DFT results

Crystal  Symmetry  Case  expt.  Method  Remark  Result
MnFe5Pd2  Pmmm  -1% biaxial strain in the (001) plane  -  SevenNet-0 (machine-learned potential)  doubtful: it relaxed to a cell whose proportions differ from the given one's by over 8%  ΔE vs. the undeformed cell 0.795 meV per atom; average in-plane normal stress (+ tensile, − compressive) -0.895 GPa
LaCoGe6  P4/mmm  -  -  DFT (r2SCAN)  -  formation energy per atom -0.08 eV/atom
Li2HfS2Se  C2/m  -  -  DFT (r2SCAN)  -  orientationally averaged effective hole mass (harmonic average) 0.707 m_e
Sr2SiS4  Ama2  -  Sr2SiS4 (monoclinic, P21/m): density 3.18 g/cm³ (direct density measurement)  DFT (r2SCAN)  -  a-axis lattice constant 9.779 Å; cell parameter along the b axis 10.21 Å; cell parameter along the c axis 7.121 Å; ρ_calc 3.098 g/cm³; average nearest-neighbour interatomic distance 2.346 Å
NbV4Au5  P4/mmm  -  -  AM05  -  computed bandgap 0.00 eV
HfCoGa5  P4/mmm  -  -  PET-OMat-S (machine-learned potential)  -  formation energy per atom -0.35 eV/atom
Mg2ZnAl  P4mm  -  -  r2SCAN+D4  -  DOS within ~0.2 eV of EF 0.364 states/eV per atom; Fermi-surface average of vF 9.066 10⁵ m/s
CaCoNi2Ga4  R-3m  -  -  DFT-PBEsol  -  lowest zone-center optical phonon frequency (negative if imaginary) 87.77 cm-1
monosilane  I-43m  -1.6% biaxial strain in the (111) plane  -  revPBE0  -  computed direct band gap 9.191 eV
LuBiO2  R-3m  +1.5% uniaxial strain along [0001]  -  DFT (r2SCAN)  -  volume per atom 17.8 Å³/atom
SrMn3O4  Cmmm  -  -  PBEsol+U  -  net magnetic moment μ 1.68 μB per atom
BaSbS2F  P21/c  -  -  rVV10  without LO-TO splitting  highest phonon wavenumber at q = 0 (without LO–TO splitting) 371 cm-1